Simulation summary

[r2SCAN meta-GGA] interstitial H near SiO2 on the (0001) and (000-1) faces of 4H-SiC, 0.6 Å into the amorphous SiO2 from interface 1, the Si face, (0001), of 4H-SiC against SiO2, bonded to 1 Si at charge +1, bonded to 1 Si at charge -1 (remark: one site in one model; the same calculation in HSE06 missed its lab check): (+1/0) charge transition level above the VBM of 4H-SiC = 0.85 eV, (0/-1) charge transition level above the VBM of 4H-SiC = 1.87 eV